Calculations on ZrF2 (P63/mmc, hexagonal) with HSE06+D3 yield a magnetic moment of 0.00 μ_B/atom.
With DFT (r2SCAN), we obtain for a Hf2NbSi2(211) slab (P4/mbm, tetragonal) an E_vac − E_F of 4.03 eV.
With a learned potential, at 300 K with vibrations, on a structure that the potential relaxed and DFT didn't, we obtain for Sc3O (P-3m1, trigonal) a finite-temperature volume V at room temperature (MLIP, vibrations included) of 18.92 Å³ per atom.
Calculations on TiCr2 (Fd-3m) with DFT (r2SCAN) yield a magnetic moment of 0.00 μ_B/atom.
Calculations on the (01-12) surface of Ba3Nb2VO9 (P-3m1) (slab: large) with the study of adsorption in HSE06+D4 (starting from r2SCAN's structures) yield an adsorption energy E_ads of CO calculated using HSE06 with the D4 dispersion correction of -1.05 eV.
Calculations on a W3Ni4Pd4(20-1) slab (C2/m, monoclinic) (treated as non-magnetic) with DFT (r2SCAN) yield an E_vac − E_F of 4.63 eV.
Calculations on ordered CdTe0.75Se0.25 (I-42m, tetragonal) with r2SCANh yield a calculated energy gap of 1.56 eV.
With DFT (r2SCAN), we obtain for a D03 Fe3Ge(311) slab an E_surf of 1.77 J/m².
With DFT (r2SCAN), we obtain for AgCu2O4 (C2/m) a magnetic moment of 0.00 μ_B/atom.
Calculations on Ag7BiC32N24 (Cm, monoclinic) with r2SCAN+D4 yield a volume per atom of 15.2 Å³ per atom.
Calculations on NaCdIn3(P2S6)3 (R3) with r2SCAN+rVV10 yield a theoretical density of 3.15 g/cm³, an energy above the lowest-energy combination of other phases of 0 meV/atom and a cohesive energy per atom of 3.56 eV per atom.
Calculations on TlSnNb2S4 (P-6m2, hexagonal) with r2SCAN+rVV10 yield a modulus of rigidity of 33 GPa and an E-modulus of 86 GPa.
With DFT (r2SCAN), we obtain for the (100) surface of HfSi2O6 (C2/c) an E_surf of 1.12 J/m².
With r2SCAN+rVV10, we obtain for MgTiPt2Sb2 (I-42d, tetragonal) a theoretical density of 9.73 g/cm³, an energy above the lowest-energy combination of other phases of -87 meV/atom and a cohesive energy per atom of 4.98 eV per atom.
With DFT (r2SCAN), we obtain for MgB4 (Pnma, orthorhombic) a theoretical density of 2.53 g/cm³, an energy above the lowest-energy combination of other phases of -7 meV/atom and a cohesive energy per atom of 5.47 eV per atom. When MgB4 (Pnma) is measured, the density is 2.495 g/cm³ (pycnometry).
Calculations on a HgBe3Te4(102) slab (I-42m, tetragonal) with DFT (r2SCAN) yield a valence band maximum below the vacuum level of 5.49 eV.